First-principles data

Compound, Space group, Theory, Remark, Highest optical phonon frequency at Γ [cm⁻¹]
orthorhombic Mg5STe4, No. 44, PET-OMat-S+D3(BJ) (machine-learned potential), without LO-TO splitting, 338
tetragonal Sr2Pt3CdSb4, No. 115, DFT (PBEsol), without LO-TO splitting, 188
trigonal ZrTiNi2Au2Al2, No. 156, PET-OMat-S (machine-learned potential), without LO-TO splitting, 323
tetragonal K2GaH5, No. 123, PET-OMat-S (machine-learned potential), without LO-TO splitting, 1397
rhombohedral Ti2FeN, No. 166, MACE-MPA-0 (machine-learned potential), doubtful: it relaxed to a cell whose proportions differ from the given one's by over 8%; without LO-TO splitting, 414
rhombohedral Bi3MnFeSb3O14, No. 166, PET-OMat-S (machine-learned potential), not the ground state; without LO-TO splitting, 726
orthorhombic FePtCo14, No. 38, PET-OMat-S (machine-learned potential), without LO-TO splitting, 296
tetragonal Mn4NiAl5, No. 123, PET-OMat-S (machine-learned potential), without LO-TO splitting, 334